* H-doped ZnO (P63mc, 6.25% of O sites substituted, 2.6×10²¹ cm⁻³), periodic array of neutral dopants, at the undoped r2SCAN lattice, site symmetry 3m, no spin-orbit coupling: r²SCAN (remark: the same calculation in HSE06 missed its lab check; another form is close in energy, and other methods may prefer it) calculated bandgap shift upon doping, measured between the host-like band edges 0.418 eV
* amorphous InGaZnO4 with a low mass density of 5.24 g cm⁻³, O atom (bonded to 2 In, 1 Ga and 1 Zn at 1.93 to 2.28 Å), defect-free, quenched sample 4: r²SCAN (remark: such values missed their lab check; a learned potential made the glass) ¹⁷O C_Q -1.64 MHz, EFG tensor asymmetry 0.08
* SiC (P63mc, #186), F on C's site at the Si core of the basal 30° Shockley partial, 4H polytype, Burgers vector 1/3⟨1-100⟩, line along ⟨11-20⟩, glide plane (0001), core structure: glide set, with its core atoms paired along the line, one defect per 12.3 Å of line: HSE06 on r²SCAN geometries (remark: the same calculation in r2SCAN missed its lab check in Si) defect–dislocation binding energy for q = +1, positive for attraction 1.81 eV, defect–dislocation binding energy for q = -1, positive for attraction 2.95 eV
* Ru(0001) (clean surface), reaction Ru(cymene)(chd) → C16H21Ru* + H* (by C-H scission; Ru(cymene)(chd) = (1,3-cyclohexadiene)(p-cymene)ruthenium) at a full inhibitor layer of acetic acid (bound by AcOH → C2H3O2* + ½ H2; 7.6 per nm²), 1.57 nm² cell, gas at 10 Pa: transition-state theory on r²SCAN+rVV10 (remark: not checked against measurements; from a constrained structure, not a true saddle; the final products' energy is unknown; the inhibitors move aside, over an unknown barrier; with estimated vibrations) log₁₀ of the net reaction rate per surface site (s⁻¹) at 150 °C, side reactions ignored -47.1, log₁₀ of the net reaction rate per surface site (s⁻¹) at 250 °C, side reactions ignored -38.6, log₁₀ of the net reaction rate per surface site (s⁻¹) at 350 °C, side reactions ignored -32.9
* OH-terminated amorphous SiO2 (4.1 OH nm⁻²), reaction MeSH → SMe* + H* (by S-H scission, opening one of the surface's Si-O bonds; MeSH = methanethiol), 1.45 nm² cell, gas at 10 Pa: transition-state theory on HSE06-D3(BJ)//r²SCAN+rVV10 (remark: r2SCAN+rVV10 missed its lab check on sticking probabilities; a lower path may exist; one patch of a glass that a learned potential made; the slab has a lower form; with estimated vibrations) common logarithm of the forward reaction rate coefficient (per second, from the adsorbed state) at 250 °C -5.0
* bare monoclinic HfO2(-111), C atom (bonded to 3 H and C; 2.3 Å above the adsorbate-free surface's top heavy atom) of intact adsorbed AlEt3, coverage 0.76 per nm²: PBEsol ΔSCF on r²SCAN+rVV10 geometries (remark: not checked against measurements) C 1s XPS chemical shift vs. C bonded to 3 H and one C in gaseous triethylaluminium -1.06 eV
* gas-phase reaction SiCpCl3 → SiCl3 + Cp: PBE0-D3(BJ) shortest Si–C bond distance to the departing ligand in the reactant 1.872 Å, longest Si-C bond length to the leaving ligand in the reactant 3.561 Å, total Wiberg-Mayer bond order to the dissociating ligand 0.89, relaxed bond force constant k_relaxed for the bond that dissociates 263 N/m, Bader charge of the leaving ligand in the reactant -0.63 e, D_e (frozen fragment geometries) 374 kJ mol⁻¹
* β-Si3N4, P(Si)-H(i) pair, in its lowest form at each charge: HSE (remark: not checked against measurements) (0/2-) level relative to the valence band maximum 4.32 eV, rate of change with pressure of E_T − E_V for the (0/-2) level 13 meV/GPa, pressure coefficient of the depth of the (0/-2) charge transition level below the conduction band edge 0 meV/GPa